Simulation summary

Calculations on SrRhGa6 in P4/mmm with PET-MAD-S 1.6 (machine-learned potential) yield a bulk modulus B0 of 72 GPa. With DFT (PBEsol), we obtain for AlInS3 in R32 a bulk modulus B0 of 91 GPa. With DFT (PBEsol), we obtain for Ag2CTi2 in R-3m a bulk modulus B0 of 132 GPa. With DFT (PBEsol), we obtain for Sr2CdS3 in Immm a bulk modulus B0 of 59 GPa. With PET-MAD-S 1.6 (machine-learned potential), we obtain for lithium zinc arsenide (LiZnAs) in P4/nmm a bulk modulus B0 of 48 GPa. Calculations on Ca4Pd in Pm-3m with PET-OMat-S (machine-learned potential) yield a bulk modulus B0 of 25 GPa. Calculations on AlFeH6 in R-3 with PET-OMat-S (machine-learned potential) yield a bulk modulus B0 of 37 GPa. With N12, we obtain for LaPdSi in P63/mmc a bulk modulus B0 of 103 GPa. Calculations on BInTi3 in Pm-3m with HSE06 hybrid DFT yield a bulk modulus B0 of 141 GPa. Calculations on CrFe4Pd in F-43m with DFT (PBEsol) (remark: doubtful) yield a bulk modulus B0 of 186 GPa. With HSE06 hybrid DFT, we obtain for Cd5S5SnTe in P3m1 a bulk modulus B0 of 68 GPa. With SevenNet-0 (machine-learned potential), we obtain for Co3MoRu3Ta in P4mm a bulk modulus B0 of 244 GPa. With PET-OMat-S (machine-learned potential), we obtain for CuHfMnRh in F-43m a bulk modulus B0 of 143 GPa. With DFT-LDA, we obtain for Sr3Se2Te in P-3m1 a bulk modulus B0 of 46 GPa. Calculations on CaGePt2Ti in I-4m2 with DFT (PBEsol) yield a bulk modulus B0 of 127 GPa. With SevenNet-0 (machine-learned potential), we obtain for Hg2MgSe2Te in Immm a bulk modulus B0 of 53 GPa.